At the HSE06 on r2SCAN geometries level, an O atom (bonded to 3 In and 1 Zn; to 2 In and 1 Zn without the defect; 3.85 Å from the defect) at interstitial H (charge -1; as a hydroxyl; nearest metals Zn at 2.4 Å, In at 2.6 Å, In at 2.6 Å, In at 2.9 Å and Zn at 3.2 Å) in low-density a-InGaZnO<sub>4</sub> (ρ = 4.75 g/cm³) (remark: such values missed their lab check; a learned potential made the glass; it may ionize in a larger cell; metals trap two of the electrons, and in HSE06 such forms are almost never as stable as charge +1) shows a quadrupole coupling C_Q of ¹⁷O of -2.76 MHz. According to PBE0-D3(BJ) on r2SCAN+rVV10 geometries, the reaction Si-H + H2 → Si-H + H2 of one molecule with one Si-H bond in amorphous H<sub>12</sub>Si<sub>108</sub> (a-Si:H, 10 at.% H) (at one 1.5 Å bond picked as typical, with the attacked Si bonded to H at 1.50, Si at 2.38, Si at 2.39 and Si at 2.41 Å, and the leaving H to 1 Si) (remark: barely checked against measurements; a learned potential made the glass; other bonds change too; probably about 0.2 eV too low, to judge by coupled cluster on molecules) has an activation barrier (from the molecule's lowest state beside the bond) of 2.37 eV. According to optB88-vdW//rev-vdW-DF2, the reaction Cu(cyclo[CCHCHCHCH])(P(CH3)3)* → Cu(P(CH3)3)* + cyclo[CCHCHCHCH]* on Cu(111) (remark: this method puts whole depositions too far uphill) has a reaction energy (each species adsorbed separately) of 0.83 eV. At the RPBE//rev-vdW-DF2 level, the reaction 17/4 IrSi(s) + Ir(Me-amd)(CO)2(g) → 7/4 Ir3Si(s) + 1/2 Si3N4(s) + SiO2(s) + 15/4 C(s) + 9/4 CH4(g) (Me-amd: N,N'-dimethylacetamidinate) (remark: this method missed its lab check, putting depositions too far uphill) shows an electronic reaction energy of -6.35 eV, a reaction free energy with each gas at 1 bar (200 °C) of -6.26 eV, a reaction free energy with each gas at 1 bar (300 °C) of -6.21 eV and a reaction free energy with each gas at 1 bar (400 °C) of -6.15 eV. According to HISS, interstitial oxygen in amorphous indium gallium zinc oxide (In:Ga:Zn = 1:3:6) (at a site where it rests at charge 0 as a peroxide ion, with O bonded to Zn at 1.92 Å, Zn at 1.95 Å, Zn at 2.24 Å, and O bonded to Zn at 1.98 Å, Zn at 2.10 Å, Fermi level at the conduction band minimum, against ½O2) (remark: a learned potential made the glass; not checked against measurements, and a related check on crystals missed; one site in one model) has a formation energy (charge 0) of 1.09 eV. At the r2SCAN + Boltzmann transport with electron-phonon scattering level, InMgLi<sub>2</sub> (space group Fm-3m, No. 225) (remark: this method missed its lab check) shows a phonon-limited resistivity at 295 K of 8.77 μΩ cm and an electron mean free path at 295 K, as ρλ over the phonon-limited resistivity of 13.3 nm. At the r2SCAN-D4//ωB97X-D3(BJ) level, the gas-phase dissociative electron attachment e⁻ + ZrCpCl2 → ZrCl2 + Cp⁻ (remark: not checked against measurements) shows a thermochemical threshold energy at 0 K of 2.89 eV. According to PBEsol on HSE06 geometries, a N substitutional on O complexed with an As substitutional on Si in alpha-quartz SiO<sub>2</sub> (space group P3<sub>2</sub>21, No. 154) (charge +1, spin 1/2, about C1 symmetry, nucleus: O with 1 Si at 1.67 Å and 1 As at 1.68 Å, 2.78 Å from the atom with the most spin) has an isotropic ¹⁷O hyperfine coupling a of -0.14 MHz, an axial ¹⁷O hyperfine coupling b (A∥ = a + 2b) of -5.23 MHz, a quadrupole coupling eQVzz/h of ¹⁷O of -8.32 MHz and a net spin on the atom (in its Voronoi cell) of 0.027 electrons.